DFT results

According to r2SCAN+U, a (100)-oriented surface of Co1 Na3 O3 [P-1, No. 2] (terminated by Na over Co, from the bulk band edges) has an ionization potential (IP) of 4.1 eV.

According to DFT (r2SCAN), a (011)-oriented surface of Ba1 In5 Rh2 [Immm, No. 71] (terminated by a half-occupied layer of Ba over In) has an outward displacement of the outermost Ba atoms relative to the slab centre of -0.28 Å.

According to r2SCAN+rVV10 with HSE06 band edges, As(Se) in Sb2 Se3 [C2/m, No. 12] (site 4i at 0.47 0 0.71, in the growth that favours it most) has a formation energy in the +1 charge state with the Fermi level at the valence band maximum of 0.90 eV, a formation energy in the 0 charge state with the Fermi level at the valence band maximum of 0.84 eV and a formation energy in the -1 charge state with the Fermi level at the valence band maximum of 0.84 eV.

At the hybrid DFT (HSE06) level, a vacancy of O next to interstitial H in MgO [Fm-3m] (remark: shallow levels aren't counted) shows a most positive stable net charge of 3 e.

At the DFT (r2SCAN) level, Mg on Ga's site next to Si on Ga's site in β-Ga2O3 [C2/m] shows a lowest total energy found for defects 4.47 Å apart minus that of the nearest pair in the 0 charge state of 0.20 eV.

According to HSE06 on a learned potential's paths, barium vacancy (V(Ba)) diffusion in åkermanite-type Ba2CoGe2O7 (ion charge: 2, path: the easiest) has an E_mig of 0.94 eV.

At the DFT (r2SCAN) level, the (110) surface of K4Nb2Si8O23 [P-1] (ending in O over K, KO, Si and O, from the bulk band edges) shows an ionization potential (IP) of 6.7 eV.

According to hybrid DFT (HSE06), a (110)-oriented surface of O6 Th1 Ti2 [C2/c, No. 15] (terminated by O over O and ThTiO, from the bulk band edges) has an ionization potential (IP) of 7.5 eV.

At the hybrid DFT (HSE06) level, a (100)-oriented surface of Ba2 Ge2 O7 Zn1 [P-42_1m, No. 113] (terminated by O over Ba, from the bulk band edges) shows an ionization potential (IP) of 7.6 eV.

According to DFT (r2SCAN), a (10-11)-oriented surface of Ag1 P1 Sr1 [P6_3/mmc, No. 194] (terminated by a half-occupied layer of Sr over Ag) has an outward displacement of the outermost Sr atoms relative to the slab centre of -0.40 Å.

At the r2SCAN with HSE06 band edges level, C(O) in Cd1 N3 O6 Tl1 [R3, No. 146] (site 9b at 0.0 0.77 0.29, in equilibrium with the phases into which the crystal would decompose) (remark: further charges may be stable) shows a midgap formation energy of 6.68 eV.

According to DFT (r2SCAN), a (001)-oriented surface of O4 Rb2 Ru1 [Pnma, No. 62] (terminated by Rb over 2 O) has an outward displacement of the outermost Rb atoms relative to the slab centre of -0.17 Å.

According to DFT (r2SCAN), a (101)-oriented surface of Ca2 Mg1 Pt2 [Immm, No. 71] (terminated by Mg over Ca and, on the other side, terminated by Ca over 2 Pt) has a mean surface energy γ of 1.06 J/m2 and a tensile surface stress averaged over both faces and all in-plane directions of 1.5 N/m.

At the PBE0 level, a nearest-neighbor Ti(Zr)–Y(Zr) pair in monoclinic ZrO2 shows an E_b (positive if bound) for (Ti(Zr)–Y(Zr)) (q = 0) formed from Ti(Zr) (q = 0) + Y(Zr) (q = 0) of 0.43 eV, an E_b (positive if bound) for (Ti(Zr)–Y(Zr)) (q = -1) formed from Ti(Zr) (q = 0) + Y(Zr) (q = -1) of 0.20 eV and an E_b (positive if bound) for (Ti(Zr)–Y(Zr)) (q = -2) formed from Ti(Zr) (q = -1) + Y(Zr) (q = -1) of -0.11 eV.

According to r2SCAN with HSE06 band edges, V(As) in As2 La1 O2 Y1 Zn2 [P4mm, No. 99] (site 1a at 0 0 0.46) has a photoluminescence linewidth at 300 K for recombination of a valence-band hole with the defect in charge state 0 of 0.30 eV.

According to r2SCAN with HSE06 band edges, interstitial Si in In2Si2O7 [C2/m] (in the growth that favours it most) (remark: further charges may be stable) has a midgap formation energy of 3.14 eV.

According to hybrid DFT (HSE06), a nearest-neighbor Al(Hf)–Lu(Hf) pair in baddeleyite-type HfO2 (remark: the host may rearrange around Al_Hf–Lu_Hf(+1); a lower state of Al_Hf–Lu_Hf(+1) may be missing; the host may rearrange around Al_Hf–Lu_Hf(0)) has a (+/0) level relative to the valence band maximum of 0.94 eV and a (+/0) level's depth below the conduction band minimum of 4.75 eV.

According to hybrid DFT (HSE06), F1 In1 [P4/nmm, No. 129] has a theoretical band gap energy E_g of the free-standing monolayer of 2.86 eV.

According to DFT (r2SCAN), the (110) surface of AgPdGaO4 [Imma] (ending in half a plane of Ag over 2 O) has an outward displacement of the outermost Ag atoms relative to the slab centre of -0.46 Å.

At the DFT (r2SCAN) level, Nb3 S6 Ti1 [P6_322, No. 182] shows a V/N of 18 Å^3/atom.

According to DFT (r2SCAN), the (010) surface of Rb4B9S9 [P-1] (ending in Rb3S over S) has an outward displacement of the outermost S atoms relative to the slab centre of -0.14 Å.

According to r2SCAN with HSE06 band edges, F(O) in high-temperature La2WO6 (site 2a at 0 0.01 0.54, in the growth that favours it most) (remark: further charges may be stable) has a formation energy in the +1 charge state with the Fermi level at the valence band maximum of -3.42 eV and a formation energy in the 0 charge state with the Fermi level at the valence band maximum of 0.10 eV.

According to DFT (r2SCAN), a (110)-oriented surface of Cd1 Lu1 Ni4 [F-43m, No. 216] (terminated by 2 Ni over LuNi2Cd) has a vacuum work function of 4.1 eV.

At the r2SCAN+rVV10 with HSE06 band edges level, V(Cd) in Cd1 Mg2 S2 Se1 [Cmc2_1, No. 36] shows an unpaired-electron count n_unp at a net charge of +2 of 0.00, an unpaired-electron count n_unp at a net charge of 0 of 0.00, an unpaired-electron count n_unp at a net charge of -1 of 1 and an unpaired-electron count n_unp at a net charge of -2 of 0.00.